Simulation summary

## low quartz (SiO₂), +4.5% shear deformation between [0001] and [112̄0]
DD-r²SCANH results
calculated band-gap energy: 10.2 eV
experiment: unstrained SiO2 (quartz, P3121): band gap 9.0 eV (approximate)

## LaAgIn₅ in #123, (001) biaxial strain, ε = -2.25%
HSE06 hybrid DFT results
calculated band-gap energy: 0.0 eV